Simulation summary

Compound, Symmetry, System, Functional, Remark, m_e* [m_e], measured
GeSi4, R3m, "+3% uniaxial strain along [0001], other dimensions held", LDA, -, 0.27, -
SrBiSbO6, P312, at 10 GPa, PBE+D3, -, 0.40, -
Nb2O5, Pbam, -0.5% uniaxial strain along [010], revTPSS, doubtful, 1.02, unstrained Nb2O5 (phase not stated): electron mass = 3 m_e (density-of-states)
2H-WSe2, P63/mmc, +1.5% shear strain between [1-100] and [0001], GFN1-xTB (tight binding), doubtful, 0.56, -
GeBr4, P-43m, "+4.5% biaxial strain in the (001) plane, other dimensions held", LDA, -, 0.42, -
Ge5SiN8, F-43m, -3% biaxial strain in the (001) plane, PBE+D2, -, 0.37, -
InAlO3, R3c, +3% biaxial strain in the (0001) plane, PBE+D3, -, 0.24, -
WMoSSe3, P3m1, -1.5% biaxial strain in the (0001) plane, GFN1-xTB (tight binding), -, 0.71, -
ZrCl4, P2/c, at 4 GPa, r2SCAN+D3(BJ), -, 1.50, -
ordered Mg0.25Zn0.75O, Amm2, +1% uniaxial strain along [100], PBE, -, 0.22, -
GeSi2N4, Pm, +3% shear strain between [010] and [100], PBE, -, 0.41, -
In2GaAlO6, R3, +1% uniaxial strain along [0001], revPBE, -, 0.24, -
t-ZrO2, -, "-3.6% biaxial strain in the (110) plane, other dimensions held", revPBE, -, 0.76, -
Ba2ZrPbO6, Fm-3m, -, r2SCAN, -, 0.37, -
Rb3Cl2I, P-6m2, -, optB88-vdW, -, 0.40, -
HfSnS4, Cm, -, PBEsol, -, 0.47, -